Computed values

tetragonal SrY$_2$Ag$_3$ [P4/mmm, no. 123] / r2SCAN meta-GGA / K$_0$ 54 GPa
orthorhombic Ba$_5$Ga$_4$Te$_4$S$_7$ [Imm2, no. 44] / r2SCAN+rVV10 / K$_0$ 39 GPa
hexagonal ZrNbB$_4$ [P6/mmm, no. 191] / r2SCAN meta-GGA / K$_0$ 268 GPa
monoclinic AgScSi$_2$O$_6$ [C2/c, no. 15] / r2SCAN meta-GGA / K$_0$ 124 GPa